Sr6Ca6SnSi5 in P-6 was studied in HSE06 (remark: doubtful: it includes the strain energy of another functional's geometry), where its SrCaSn–SrCaSi mixing energy (P-62m endmembers as reference) equals 6.676 meV/atom.
Sr3Ca3Sn2Si in P-62c was studied in CAM-B3LYP (remark: doubtful: it includes the strain energy of another functional's geometry), where its SrCaSn–SrCaSi mixing energy (P-62m endmembers as reference) equals 28.63 meV/atom.